First-principles data

At the SevenNet-l3i5 (machine-learned potential) level, the point defect V_W^{0} in TaW2 [Fmmm, orthorhombic] (biaxially strained by -1.2% in the (001) plane ({110} in cubic notation), cell of 36 atoms, tantalum-rich conditions) shows a formation energy of 2.8 eV.
At the LAK level, the point defect V_Cd^{0} in As3Cd2Na5 [I4/mmm, tetragonal] (30-atom supercell, elemental reference states) (remark: doubtful: it includes the strain energy of another functional's geometry) shows a formation energy of 2.0 eV.
According to PET-OMat-S (machine-learned potential), a neutral Sc vacancy (site 3 of 3) in Sc5N4P [R-3m] (30-atom cell, from the pure elements) has a formation energy of 6.0 eV.
According to PET-OMat-S (machine-learned potential), a neutral N vacancy in TiVCN [P4/mmm] (32-atom cell, from the pure elements) has a formation energy of 2.1 eV.